Computed values

Formula & Symmetry & Method & Vickers hardness (empirical estimate) [GPa] & Longitudinal speed of sound in a polycrystal [km/s] & Transverse speed of sound in a polycrystal [km/s] & Elastic Debye temperature [K] \\
\hline
B6 N1 P5 & #25 & PBEsol & 22.38 & 11.15 & 6.955 & 1040 \\